BEEF-vdW on rev-vdW-DF2 geometries predicts that an ordered monolayer of the phosphonic acid C10H6F17O3P (R-PO(OH)2 → RPO3H* + ½ H2, R = 1H,1H,2H,2H-perfluorodecyl) on pristine TiN(100) (molecules packed at 3.2 per nm², 2 to a cell) (remark: not checked against measurements) has a reaction energy per molecule relative to the uncoated surface and gas-phase molecules (negative = favorable) of -3.55 eV and a φ (uncoated substrate) of 3.14 eV.

BEEF-vdW on rev-vdW-DF2 geometries predicts that an ordered monolayer of the thiol C7H8S (R-SH → RS* + H*, R = benzyl, H* on a surface anion) on bare Cu2O(111) (3.23 molecules per nm², 1 per cell) (remark: not checked against measurements; a non-stoichiometric surface may be more stable; includes a rearrangement of the surface) has a reaction energy per molecule relative to the uncoated surface and gas-phase molecules (negative = favorable) of -1.78 eV.

r2SCAN+rVV10 on rev-vdW-DF2 geometries gives an ordered monolayer of the phosphonic acid C18H39O3P (R-PO(OH)2 → RPO3* + H2, R = octadecyl) on clean Cu(111) single-crystal surface (molecules packed at 5.21 per nm², 2 to a cell) (remark: not checked against measurements; includes a rearrangement of the surface) a reaction energy per molecule relative to the uncoated surface and gas-phase molecules (negative = favorable) of -2.17 eV.

optB88-vdW on rev-vdW-DF2 geometries predicts that an ordered monolayer of the amine C8H19N (R-NH2 → RNH2*, R = octyl) on clean Co(0001) single-crystal surface (molecules packed at 5.44 per nm², 2 to a cell) (remark: not checked against measurements) has a reaction energy per molecule relative to the uncoated surface and gas-phase molecules (negative = favorable) of -1.58 eV.

BEEF-vdW on rev-vdW-DF2 geometries predicts that an ordered monolayer of the thiol C18H38S (R-SH → RS* + H*, R = octadecyl, H* on a surface anion) on pristine (-111) facet of monoclinic-phase ZrO2 (molecules packed at 4.51 per nm², 2 to a cell) (remark: not checked against measurements; protons moved, so the layer isn't quite the equation's product) has a reaction energy per molecule relative to the uncoated surface and gas-phase molecules (negative = favorable) of -1.59 eV.

rev-vdW-DF2 gives an ordered monolayer of the phosphonic acid C4H11O3P (R-PO(OH)2 → RPO3* + H2, R = butyl) on clean Mo(110) single-crystal surface (molecules packed at 3.58 per nm², 1 to a cell) (remark: not checked against measurements) a reaction energy per molecule relative to the uncoated surface and gas-phase molecules (negative = favorable) of -3.62 eV, a reaction energy per unit area relative to the uncoated surface and gas-phase molecules (negative = favorable) of -12.9 eV/nm² and a φ (uncoated substrate) of 4.86 eV.

BEEF-vdW on rev-vdW-DF2 geometries predicts that an ordered monolayer of the aminosilane C10H17NSi (O-H* + R-SiMe2(NMe2) → O-SiMe2R* + HNMe2, R = phenyl) on hydroxylated α-Al2O3(0001) surface with 15.3 bridging OH groups per nm² (molecules packed at 2.56 per nm², 2 to a cell) (remark: not checked against measurements) has a reaction energy per molecule relative to the uncoated surface and gas-phase molecules (negative = favorable) of 0.07 eV.

rev-vdW-DF2 gives an ordered monolayer of the alcohol C18H38O (R-OH → RO* + H*, R = octadecyl, H* on a surface anion) on pristine (001) facet of monoclinic-phase HfO2 (molecules packed at 2.53 per nm², 2 to a cell) (remark: not checked against measurements) a reaction energy per molecule relative to the uncoated surface and gas-phase molecules (negative = favorable) of -3.60 eV and a reaction energy per unit area relative to the uncoated surface and gas-phase molecules (negative = favorable) of -9.1 eV/nm².